First-principles data

When an O atom (bonded to 3 Ga; 2.94 Å from the defect) at interstitial H (charge -1; as a hydroxyl; nearest metals Ga at 2.4 Å, Ga at 2.5 Å, Ga at 2.6 Å, Ga at 3.1 Å and Ga at 3.2 Å) in amorphous Ga-Zn-O with Ga:Zn = 5:1 is calculated with HSE06 on r2SCAN geometries (remark: such values missed their lab check; a learned potential made the glass; metals trap two of the electrons; includes a lasting rearrangement of the glass), the NQCC C_Q for ¹⁷O is 4.92 MHz.
When HCOOH* → CHOH* + O* on acac-precovered Rh(111) (1.3 acac/nm²) (1.57 nm² cell, acac: acetylacetonate) is calculated with harmonic transition-state theory on rev-vdW-DF2 (remark: this method missed its lab check on clean surfaces' barriers; the barrier may be too high, as the path starts above the reactants' lowest state), the log10 of the forward rate constant in s⁻¹ at 200 °C is 1.2, the log10 of the forward rate constant in s⁻¹ at 300 °C is 3.1, the log10 of the forward rate constant in s⁻¹ at 400 °C is 4.4 and the log10 of the reverse rate constant in s⁻¹ at 300 °C, per site at unit coverages is 3.5.
When F_O-doped rutile-type GeO2 (P42/mnm) at 1.04% O-site occupancy (7.5×10^20 cm^-3) (neutral dopants in a periodic supercell, undoped r2SCAN lattice parameters, without SOC) is calculated with LAK on r2SCAN geometries (remark: not checked against measurements), the electron Fermi energy (EF − Ec) from the unperturbed host band structure at the same carrier concentration is 0.874 eV and the DOS(EF) of the pristine host under equivalent rigid-band electron doping is 1.6e+21 per eV per cm³.
We ran rev-vdW-DF2 on the reaction Al(Me-amd)(CH3)* → Al(Me-amd)* + CH3* on Cu(111) (Me-amd: N,N'-dimethylacetamidinate) (remark: this method puts whole depositions too far uphill) and found that its energy of reaction with all species adsorbed separately is 0.64 eV.
We ran harmonic transition-state theory on optB88-vdW//rev-vdW-DF2 on the reaction Ru(CH2CHCHCH2)(PhEt)* + O* → Ru(CH2CHCHCH)(PhEt)* + OH* on Ru(10-15) precovered with 5.9 O per nm² (1.69 nm² cell, PhEt: ethylbenzene) (remark: the same calculation in rev-vdW-DF2 missed its lab check on clean surfaces' barriers; the layer rearranges into a higher form than its reference, and a lower one may exist; the search may have missed a lower arrangement of the layer; may be too fast, as any rise to the separated fragments isn't counted) and found that its common logarithm of the rate constant of the forward reaction in s⁻¹ per site, at 200 °C and unit coverages is -0.1, its common logarithm of the rate constant of the forward reaction in s⁻¹ per site, at 300 °C and unit coverages is 2.2 and its common logarithm of the rate constant of the forward reaction in s⁻¹ per site, at 400 °C and unit coverages is 3.7.
We ran HSE06 on the Mg–O complex (Mg(Si)–O(C)) in 4H-SiC (4H polytype, charge -1, spin 1/2, on the hexagonal site of C and the quasi-cubic site of Si, about Cs symmetry, nucleus: Mg with 1 O at 2.05 Å and 3 C at 2.07 to 2.10 Å, part of the defect, 3.42 Å from the atom with the most spin) (remark: the isotropic part lacks core polarization) and found that its smallest-magnitude principal value of the ²⁵Mg hyperfine tensor is -0.71 MHz, its magnesium-25 hyperfine interaction along the principal axis of second-strongest coupling is -0.72 MHz and its magnesium-25 hyperfine interaction along the principal axis of strongest coupling is -0.98 MHz.
We ran HSE06-D3(BJ)//r2SCAN+rVV10 on the reaction O-H* + InMe3 → O-InMe2* + CH4 (first ligand exchange) on dried amorphous SiO2, with strained, exposed Si and 1.4 free OH per nm² (in-plane supercell area of 1.45 nm²) (remark: r2SCAN+rVV10 missed its lab check on barriers; may bind too strongly, as part of the slab is held; one patch of a glass that a learned potential made) and found that its activation energy Ea measured from the adsorbed state is 0.54 eV and its overall energy barrier including desorption (largest rise from any state to a subsequent one) is 0.54 eV.
When an In atom (bonded to 5 O; 3.85 Å from the defect) at an O vacancy holding one H (charge -1; as H on metal; the missing O was bonded to 1 In and 3 Zn; nearest metals Zn at 1.9 Å, Zn at 2.0 Å, Zn at 2.1 Å, In at 2.6 Å and Zn at 3.1 Å) in amorphous In-Zn-O with In:Zn = 1:5 is calculated with r2SCAN (remark: not checked against measurements; a learned potential made the glass; metals trap two of the electrons, and in HSE06 such forms are almost never as stable as charge +1; without the cell's charged background, about 0.2 eV higher per unit of positive charge; with the core hole its sign may differ), the In 1s binding energy shift without final-state effects, relative to the In average in the defect-free film is 0.31 eV and the defect-induced initial-state shift in the In 1s binding energy of the same atom is -0.19 eV.
When a Si atom (bonded to 1 F at 1.59 Å, 1 O at 1.64 Å and 2 Si at 2.36 Å; bonded to the added F; 0.5 Å into the Si from the Si/SiO2 interface at the channel's lower face) at a Si dangling bond (backed by two Si and one O) with added F (charge 0; 0.2 Å into the amorphous SiO2 from the Si/SiO2 interface at the channel's lower face) in a stack of La-doped HfO2/SiO2 dielectric stack on the (001) surface of silicon is calculated with HSE06 (remark: one small model of the interface), the silicon partial atomic charge (IAO scheme, ground state) is 1.16 e.
When Mo(CO)6 on aminated m-HfO2(001) with 3.8 nm⁻² of bridging NH2 and 3.8 nm⁻² of bridging OH (molecularly adsorbed at 0.95 per nm²) is calculated with ωB97M-V//r2SCAN+rVV10 (remark: not checked against measurements; the surface is metastable, as it has a lower form), the E_ads (negative for stable adsorption) is -0.70 eV.
We ran rev-vdW-DF2 on the reaction CH3OH* → CH3O* + H* on Mo(321) precovered with 1.8 acac per nm² (1.67 nm² cell, acac: acetylacetonate) (remark: the layer has a lower arrangement that the search missed) and found that its O-H bond length in the transition state (breaking bond) is 1.22 Å, its imaginary frequency of the transition state (magnitude, rigid slab) is 1305 cm⁻¹, its transition-state net Bader charge of the adsorbate is -0.31 e and its ΔZPE‡ (forward) is -0.19 eV.
We ran DD-r2SCAN on O on N's site next to interstitial H in wurtzite GaN in P63mc (net spin 1 μB at charge +1 and 0 μB at charge 0, in a metastable form at charge 0) (remark: one charge is never the lowest (negative U); the pair isn't bound at some charges) and found that its (+/0) CTL above the VBM is 3.28 eV and its (+/0) CTL below the CBM is 0.41 eV.
When a (110) superlattice of perovskite SrTiO3 and SrHfO3 (1 and 3 cation planes in turn, stress-free, space group P21) is calculated with PBEsol (remark: not checked against measurements), the lowest optical phonon frequency at q = 0 (80-atom cell, no non-analytic correction) is 68 cm⁻¹ and the maximum zone-center optical frequency ω_max for the 80-atom cell excluding LO-TO splitting is 818 cm⁻¹.
When C-on-Si substitution near the SiO2/4H-SiC interface in polar-face model 3 (4.7 Å deep in a-SiO2 on Si-face 4H-SiC (0001), interface 1, 4 O neighbours) is calculated with TASK (remark: one site in one model; shallow levels aren't counted), the most stable charge state from the VBM to the CBM of 4H-SiC is 0.00 e.
When an F atom (bonded to W; F-W 1.83 Å) of intact adsorbed WF6 on AlN(0001) with a 3:4 ratio of adsorbed F to top-layer Al (adsorbed at an areal density of 1.00/nm²) is calculated with r2SCAN on r2SCAN+rVV10 geometries (remark: the slab has an unscreened polarization field; a bond of the surface opens; less sure, as electrons probably drifted into a level that the hole pulls down), the atoms-in-molecules (AIM) charge on F with the core vacancy present and its charge counted is 0.08 e and the extra electrons in the adsorbate's Bader volumes with the core hole relative to the ground state (overestimate of charge transfer) is 0.25.
When a Ga atom (bonded to 5 O; to 4 O without the defect; 2.63 Å from the defect) at interstitial H (charge -1; as a hydroxyl; nearest metals Zn at 2.4 Å, Zn at 2.4 Å, Zn at 2.5 Å, Ga at 2.6 Å and Zn at 2.8 Å) in amorphous Ga-Zn-O with Ga:Zn = 1:5 is calculated with r2SCAN (remark: not checked against measurements; a learned potential made the glass; metals trap two of the electrons, and in HSE06 such forms are almost never as stable as charge +1; without the cell's charged background, about 0.2 eV higher per unit of positive charge; with the core hole its sign may differ), the Ga 1s binding energy shift without final-state effects, relative to the Ga average in the defect-free film is 0.30 eV and the defect-induced initial-state shift in the Ga 1s binding energy of the same atom is -0.16 eV.
We ran r2SCAN on an unsupported Ø 0.95 nm nanowire with [2-1-10] axial orientation, made of IrAl3 in P63/mmc (Al15Ir5 per period, 20 atoms in total) and found that its fraction of bulk bonds broken in the ideal cut (bond cutoff 3.06 Å) is 26 % and its undercoordinated atom fraction (as cut, before relaxation) is 75 %.
We ran r2SCAN on an O vacancy near the interface of monoclinic ZrO2(001) on amorphous SiO2 (at a depth of 3.5 Å in amorphous SiO2 from interface 2, 2-fold coordinated by Si) (remark: one site in one model; a nearby site is lower; a lower state of another sort isn't counted; includes a wider rearrangement of the stack; the same calculation in HSE06 missed its lab check) and found that its CTL (+2/0) relative to the m-ZrO2 VBM is 1.44 eV.
When a C atom (bonded to 3 H and C) of intact adsorbed acetic acid on uncovered (110) face of tantalum (adsorbed at an areal density of 0.81/nm²) is calculated with r2SCAN+rVV10 (remark: at best metastable, as a reacted form is lower), the min. C-H bond distance is 1.09 Å, the maximum bond distance r_max(C–H) is 1.10 Å, the length of the C–C bond is 1.50 Å and the height above the topmost non-hydrogen atom of the adsorbate-free surface is 3.3 Å.
When V_Ge near the HfO2/Ge(001) interface (site coordinated to 4 Ge in the Ge layer, 3.2 Å below its upper (001) interface with HfO2 (interface 1)) is calculated with HSE06 (remark: one site in one model), the spin-only total magnetic moment of the supercell, charge state +3 is 1 μB, the shortest Ge-Ge distance across the vacancy in charge state +3 is 3.60 Å and the peak single-atom spin from Hirshfeld population analysis, on Ge, in the +3 charge state is 0.25 μB.
We ran RPBE//rev-vdW-DF2 on the reaction Ru(EtCp)2* → Ru(EtCp)* + (EtCp)* on Al-terminated RuAl(100) precovered with 1.2 (EtCp) per nm² (in-plane cell area 1.61 nm²) (remark: the barrier may be too high, as the path starts above the reactants' lowest state; the layer rearranges into a higher form than its reference, and a lower one may exist; the search may have missed a lower arrangement of the layer; the saddle is mainly another motion than the bond's breaking) and found that its apparent activation energy relative to the gas-phase reactant is 3.73 eV.
We ran PBEsol on Cu substituting for Sc at the coincidence interface of Al3Sc(111) with N-terminated wurtzite AlN(000-1) (one solute atom per 1.16 nm², matched at 4:13 surface cells, rotated by 13.9°, AlN strained by 3.2% and 3.2%) (remark: the same calculation in r2SCAN missed its lab check; an idealized interface, with no sites tried inside the AlN; the conductor would break within itself first; the fracture surfaces are metastable) and found that its change in ideal work of separation per segregant atom, Rice-Wang thermodynamic model, segregant on the Al3Sc fracture surface (negative if embrittling) is 0.08 eV.
We ran DD-RSH-CAM on Co in an interstitial position (Co(i)) in Al4Sb3As in P-43m (atomically ordered alloy) (remark: a lower state may be missing; spin-orbit coupling matters here, and is left out; a less sure level; less sure for a partly filled d or f shell; this method missed its lab check) and found that its (2+/+) CTL above the VBM is 0.36 eV and its (2+/+) CTL below the CBM is 1.11 eV.
We ran r2SCAN + T-matrix and Boltzmann transport on Ar in an interstitial position (Ar(i)) in C in Fd-3m (neutral defects at 1e20 cm⁻³) (remark: this method missed its lab check) and found that its avg. phonon-defect scattering rate (ΔIFC only, f = 4 THz) is 0.11 ns⁻¹, its avg. phonon-defect scattering rate (ΔIFC only, f = 6 THz) is 0.63 ns⁻¹, its avg. phonon-defect scattering rate (ΔIFC only, f = 8 THz) is 2.9 ns⁻¹, its avg. phonon-defect scattering rate (ΔIFC only, f = 12 THz) is 24 ns⁻¹, its avg. phonon-defect scattering rate (ΔIFC only, f = 16 THz) is 91 ns⁻¹ and its avg. phonon-defect scattering rate (ΔIFC only, f = 24 THz) is 150 ns⁻¹.